compound, space group, theory, result
intermetallic CaPtCu4, "P-6m2, no. 187", r2SCAN meta-GGA, C11 171 GPa; C12 82.9 GPa; C13 88.5 GPa; C33 234 GPa; C44 49.6 GPa
intermetallic MnPdPt2, "I4/mmm, no. 139", r2SCAN meta-GGA, Mn 3d partial density of states at the Fermi level per eV per Mn atom 0.36; Pd 4d partial density of states at the Fermi level per eV per Pd atom 1.28; Pt 5d partial density of states at the Fermi level per eV per Pt atom 1.08
intermetallic BaAgZn3, "Fmm2, no. 42", r2SCAN meta-GGA, electric field gradient V_zz at Ba -1.02 ×10²¹ V/m²; Ba quadrupolar asymmetry parameter η_Q 0.71; Ba quadrupolar coupling constant C_Q (absolute value) 5.82 MHz; highest-frequency Ba NQR line 3.15 MHz; electric field gradient V_zz at Ag 4.71 ×10²¹ V/m²; Ag quadrupolar asymmetry parameter η_Q 0.59
intermetallic Mg3Pt4Sn, "I4/mmm, no. 139", r2SCAN meta-GGA, formation energy -0.79 eV per atom
YMg3Pd2, Immm, r2SCAN meta-GGA, bare Drude plasma energy 4.09 eV; minimum unscreened plasma energy over polarizations 3.07 eV; energy of the lowest-lying plasmon 10.38 eV; localised surface plasmon Q factor (−ε_1/ε_2) for 633 nm light 0.82; solar absorptivity of the opaque material 28 %; luminous transmittance T_lum for a 10 nm thin film 34 %
intermetallic TiNbCr, "Imma, no. 74", r2SCAN meta-GGA, formation energy 0.20 eV per atom
zirconium rhodium phosphide (Zr6RhP2), "P-62m, no. 189", r2SCAN meta-GGA, reflectance (λ = 450 nm) 53 %; reflectance (λ = 550 nm) 58 %; reflectance (λ = 633 nm) 57 %; reflectance (λ = 650 nm) 59 %
nickel indium telluride (Ni3InTe2), "I4/mmm, no. 139", r2SCAN meta-GGA, mean net atomic charge of Ni from Bader analysis -0.04 e; mean net atomic charge of In from Bader analysis 0.49 e; mean net atomic charge of Te from Bader analysis -0.19 e
intermetallic Ta3Rh7, "C2/m, no. 12", r2SCAN meta-GGA, interband contribution to ε_2 at 3 eV 30; interband contribution to ε_2 at 5 eV 12
(NH4)2(N2H6)(SO4)2, "P-1, no. 2", r2SCAN+rVV10, energy separation ΔE to the next valence band 0.00 eV
Nb3CTe3, P21/m, r2SCAN meta-GGA, mean net atomic charge of Nb from Bader analysis 1.31 e; mean net atomic charge of C from Bader analysis -1.91 e; mean net atomic charge of Te from Bader analysis -0.67 e
intermetallic Mg3Ag3Au2, "Pmmm, no. 47", r2SCAN meta-GGA, C11 139 GPa; C12 42.9 GPa; C13 89.0 GPa; C22 136 GPa; C23 85.6 GPa; C33 93.4 GPa